DFT results

- orthorhombic indium niobium oxide (InNb2O5) in No. 65: r2SCAN volume 13 Å³ per atom
- tetragonal lutetium tantalate (LuTaO4) in No. 88: HSE06 calculated band gap 6.0 eV